First-principles data

| Crystal | Space group | Case | Theory | Result |
|---|---|---|---|---|
| MnFeCoSn | Pmmm | on the lattice of MnCoRuSn | PBEsol | average nearest-neighbour interatomic distance 2.612 Å; mean distance d$_{avg}$ of the 14 nearest atoms from the Fe site 2.798 Å |
| TiSnO4 | I-4m2 | +4.5% biaxial strain in the (001) plane, other dimensions held | r2SCAN | average nearest-neighbour interatomic distance 2.032 Å; shortest center-to-vertex distance in the Sn coordination polyhedron 2.095 Å; d$_{max}$ from Sn to its first coordination shell 2.105 Å |
| CsNaHgSe$_{2}$ | I$\bar{4}$m2 | same cell size and shape as CsNaHgTe$_{2}$ | HSE06 | average nearest-neighbour interatomic distance 3.115 Å; mean distance d$_{avg}$ of the 4 nearest atoms from the Se site 2.843 Å |
| BeScAlSe$_{4}$ | I$\bar{4}$ | same cell size and shape as BeGaAlSe$_{4}$ | r2SCAN | average nearest-neighbour interatomic distance 2.290 Å; mean distance d$_{avg}$ of the 4 nearest atoms from the Sc site 2.529 Å |
| Ba2CuO4 | I4/mmm | on the lattice of Ba2AgO4 | r2SCAN | average nearest-neighbour interatomic distance 2.194 Å; mean distance d$_{avg}$ of the 6 nearest atoms from the Cu site 2.018 Å |
| Hf2Sn3S10 | P-3m1 | +5.4% shear strain between [11-20] and [0001] | r²SCAN+D3(BJ) | average nearest-neighbour interatomic distance 2.551 Å; shortest center-to-vertex distance in the Sn coordination polyhedron 2.557 Å; d$_{max}$ from Sn to its first coordination shell 2.573 Å |
| Hf2WTiSi4 | Pmm2 | on the lattice of Nb2WTiSi4 | r2SCAN | average nearest-neighbour interatomic distance 2.589 Å; mean distance d$_{avg}$ of the 12 nearest atoms from the Hf site 2.863 Å |
| ordered Rb$_{1.5}$K$_{0.5}$Se | P$\bar{4}$m2 | same cell size and shape as Rb$_{3}$KS$_{2}$ | HSE06 | average nearest-neighbour interatomic distance 3.327 Å; mean distance d$_{avg}$ of the 8 nearest atoms from the Se site 3.335 Å |
| IrGa2 | Immm | on the lattice of IrAl2 | r2SCAN | average nearest-neighbour interatomic distance 2.622 Å; mean distance d$_{avg}$ of the 12 nearest atoms from the Ga site 2.716 Å |
| Be$_{2}$Hg$_{2}$ZnS$_{5}$ | I$\bar{4}$m2 | -3.6% [110] uniaxial strain, lateral dimensions fixed | r2SCAN | average nearest-neighbour interatomic distance 2.256 Å; shortest center-to-vertex distance in the Hg coordination polyhedron 2.515 Å; d$_{max}$ from Hg to its first coordination shell 2.516 Å |
| Mn$_{2}$CoGa | F$\bar{4}$3m | +2.4% biaxial strain in (111), no Poisson relaxation | r2SCAN | average nearest-neighbour interatomic distance 2.541 Å; shortest center-to-vertex distance in the Mn coordination polyhedron 2.532 Å; d$_{max}$ from Mn to its first coordination shell 2.613 Å |
| NaBe$_{4}$P$_{3}$ | R$\bar{3}$m | same cell size and shape as NaBe$_{4}$As$_{3}$ | r2SCAN | average nearest-neighbour interatomic distance 2.287 Å; P-site bond distance averaged over the first neighbor shell 2.309 Å |
| MgCd$_{3}$SeTe$_{3}$ | R3m | +1.2% shear, axes [11$\bar{2}$0] and [0001] | HSE06 | average nearest-neighbour interatomic distance 2.759 Å; shortest center-to-vertex distance in the Cd coordination polyhedron 2.668 Å; d$_{max}$ from Cd to its first coordination shell 2.838 Å |
| PdRhIn$_{2}$ | Fm$\bar{3}$m | same cell size and shape as PdNiIn$_{2}$ | r2SCAN | average nearest-neighbour interatomic distance 2.770 Å; mean distance d$_{avg}$ of the 8 nearest atoms from the Rh site 2.770 Å |
| ScTiAl$_{4}$ | F$\bar{4}$3m | same cell size and shape as ScHfAl$_{4}$ | r2SCAN | average nearest-neighbour interatomic distance 2.795 Å; mean distance d$_{avg}$ of the 16 nearest atoms from the Ti site 3.137 Å |
| TaZrS$_{3}$Te | P3m1 | same cell size and shape as TaMoS$_{3}$Te | rVV10 | average nearest-neighbour interatomic distance 2.563 Å; mean distance d$_{avg}$ of the 6 nearest atoms from the Zr site 2.547 Å |
| NiIr$_{2}$ | P$\bar{3}$m1 | same cell size and shape as RuIr$_{2}$ | PBEsol | average nearest-neighbour interatomic distance 2.664 Å; mean distance d$_{avg}$ of the 12 nearest atoms from the Ni site 2.679 Å |
| Sr$_{2}$ZrTiN$_{4}$ | P4mm | same cell size and shape as Ba$_{2}$ZrTiN$_{4}$ | r2SCAN | average nearest-neighbour interatomic distance 2.182 Å; Sr-site bond distance averaged over the first neighbor shell 3.102 Å |
| rhombohedral boron nitride | - | +2% biaxial strain in (0001), no Poisson relaxation | r²SCAN+rVV10 | average nearest-neighbour interatomic distance 1.473 Å; shortest center-to-vertex distance in the B coordination polyhedron 1.473 Å; d$_{max}$ from B to its first coordination shell 1.473 Å |
| arsenic sulfoiodide (AsSI) | P2$_{1}$/m | same cell size and shape as AsSBr | HSE06+D3 | average nearest-neighbour interatomic distance 2.485 Å; mean distance d$_{avg}$ of the 3 nearest atoms from the I site 2.988 Å |
| magnesia (MgO) | P3m1 | +2.4% shear, axes [1$\bar{1}$00] and [11$\bar{2}$0] | r2SCAN | average nearest-neighbour interatomic distance 1.971 Å; shortest center-to-vertex distance in the O coordination polyhedron 1.968 Å; d$_{max}$ from O to its first coordination shell 1.995 Å |
| Zn$_{4}$GaSi | Pmmm | same cell size and shape as Zn$_{4}$GaAl | r2SCAN | average nearest-neighbour interatomic distance 2.656 Å; mean distance d$_{avg}$ of the 12 nearest atoms from the Si site 2.775 Å |
| Na$_{2}$YKI$_{5}$Br | P1 | same cell size and shape as Na$_{2}$YAgI$_{5}$Br | HSE06 | average nearest-neighbour interatomic distance 3.005 Å; mean distance d$_{avg}$ of the 3 nearest atoms from the K site 3.339 Å |
| TiO$_{3}$ | P6$_{3}$22 | same cell size and shape as IrO$_{3}$ | r2SCAN | average nearest-neighbour interatomic distance 1.890 Å; mean distance d$_{avg}$ of the 6 nearest atoms from the Ti site 1.890 Å |
| GaBP$_{2}$ | P3m1 | +2.4% biaxial strain in (10$\bar{1}$0), no Poisson relaxation | r2SCAN | average nearest-neighbour interatomic distance 2.107 Å; shortest center-to-vertex distance in the P coordination polyhedron 2.015 Å; d$_{max}$ from P to its first coordination shell 2.402 Å |
| SnPb$_{2}$CGe$_{2}$ | I$\bar{4}$m2 | +1.8% shear, axes [001] and [110] | r2SCAN | average nearest-neighbour interatomic distance 2.516 Å; shortest center-to-vertex distance in the C coordination polyhedron 2.417 Å; d$_{max}$ from C to its first coordination shell 2.427 Å |
| Mo2Pd5Ir | Amm2 | +3.38% shear strain between [100] and [001] | r2SCAN | average nearest-neighbour interatomic distance 2.663 Å; shortest center-to-vertex distance in the Mo coordination polyhedron 2.636 Å; d$_{max}$ from Mo to its first coordination shell 2.813 Å |
| Sr$_{4}$Sn$_{2}$TeSe$_{5}$ | C2/m | same cell size and shape as Ca$_{4}$Sn$_{2}$TeSe$_{5}$ | r2SCAN | average nearest-neighbour interatomic distance 3.000 Å; mean distance d$_{avg}$ of the 6 nearest atoms from the Sr site 3.059 Å |
| 2H-WS2 | P63/mmc | +3.6% shear strain between [0001] and [11-20] | r²SCAN+D3(BJ) | average nearest-neighbour interatomic distance 2.403 Å; shortest center-to-vertex distance in the S coordination polyhedron 2.403 Å; d$_{max}$ from S to its first coordination shell 2.406 Å |
| BeCd3S4 | I-42m | on the lattice of BeCd3Se4 | r2SCAN | average nearest-neighbour interatomic distance 2.403 Å; S-site bond distance averaged over the first neighbor shell 2.250 Å |
| Lu$_{2}$Hf$_{2}$O$_{5}$Se$_{2}$ | I4/mmm | same cell size and shape as La$_{2}$Hf$_{2}$O$_{5}$Se$_{2}$ | r2SCAN | average nearest-neighbour interatomic distance 2.300 Å; mean distance d$_{avg}$ of the 4 nearest atoms from the Lu site 2.502 Å |
| Nb$_{2}$TiSiC$_{4}$ | P3m1 | +3% shear, axes [1$\bar{1}$00] and [0001] | r2SCAN | average nearest-neighbour interatomic distance 1.995 Å; shortest center-to-vertex distance in the Nb coordination polyhedron 2.058 Å; d$_{max}$ from Nb to its first coordination shell 2.087 Å |